Computed values

BaAg2SiS3Se (Cmm2) | HISS | theoretical band gap: 2.3 eV
BiNi2GaO6 (R3) | PBEsol (remark: doubtful: a reported test of magnetic order or of stability may not show what is said of it) | net magnetic moment: 0.2 μB per atom
GaCoF6 (R-3) | PET-OMat-S (machine-learned potential) | lowest optical phonon at the zone centre (negative if imaginary): 114.4 cm⁻¹
FeRh4ZnPb2 (P4/mmm) | PBEsol | elastic constant C11: 212.6 GPa | elastic constant C12: 152.8 GPa | elastic constant C13: 162.2 GPa | elastic constant C33: 222.6 GPa | elastic constant C44: 64.20 GPa | Poisson's ratio (Hill average): 0.376